Calculations on the bond-breaking step BH3* → BH2* + H* on iodine-precovered molybdenum (110), 6.2 I nm⁻² (1.12 nm² cell) with harmonic transition-state theory on r2SCAN+rVV10//rev-vdW-DF2 (remark: the same calculation in rev-vdW-DF2 missed its lab check on clean surfaces' barriers) yield a log10 of the forward rate constant in s⁻¹ at 200 °C of 13.0, a log10 of the forward rate constant in s⁻¹ at 300 °C of 13.1, a log10 of the forward rate constant in s⁻¹ at 400 °C of 13.1 and a log10 of the backward rate constant in site⁻¹ s⁻¹ at 300 °C and unit coverages of 8.6.
Calculations on the elementary step HI_ad → H_ad + I_ad on the Rh(111) surface in the presence of 3.0 coadsorbed CH2CHCH2 per nm² (1.01 nm² cell) with harmonic transition-state theory on rev-vdW-DF2 (remark: this method missed its lab check on clean surfaces' barriers; an adsorbed state may be short-lived; the saddle is mainly another motion than the bond's breaking) yield a log10 of the forward rate constant in s⁻¹ at 200 °C of 11.0, a log10 of the forward rate constant in s⁻¹ at 300 °C of 11.2 and a log10 of the forward rate constant in s⁻¹ at 400 °C of 11.3.
With harmonic transition-state theory on RPBE//rev-vdW-DF2, we obtain for the reaction Ir(C2H4)2(acac)* → Ir(C2H4)2* + acac* on Ir(111) precovered with 11.2 Al per nm² (1.61 nm² cell, acac: acetylacetonate) (remark: the surface itself rearranges; an adsorbed state may be short-lived; the search may have missed a lower arrangement of the layer; DFT didn't follow the whole path; may be too fast, as any rise to the separated fragments isn't counted) a log10 of the forward rate constant in s⁻¹ at 200 °C of 11.0, a log10 of the forward rate constant in s⁻¹ at 300 °C of 11.5 and a log10 of the forward rate constant in s⁻¹ at 400 °C of 11.8.